Computed values

triclinic BaSiB2Se6 (#1) | r²SCAN (remark: signs depend on the cell's orientation) | Pockels tensor component r61 -1.17 pm/V | Pockels tensor component r12 -0.99 pm/V | Pockels tensor component r21 0.83 pm/V | Pockels tensor component r51 0.81 pm/V | Pockels tensor component r62 0.63 pm/V | Pockels tensor component r42 -0.26 pm/V
WSe2 (P-6m2) | r²SCAN and r²SCAN+rVV10 (remark: signs depend on the cell's orientation) | Pockels tensor component r22 -0.23 pm/V